KAs4O6(N3) (P6/mmm); r²SCAN; modulus of rigidity (G) 15 GPa; Young's modulus 41 GPa
Li2BaGa2Ge2 (R-3m), (0001) surface plane; r²SCAN; WF 1.9 eV
Ti8O13 (R-3); r²SCAN; average volume per atom 11 Å^3/atom
Ti5GeSi2 (Cmcm); r²SCAN; modulus of rigidity (G) 99 GPa; Young's modulus 241 GPa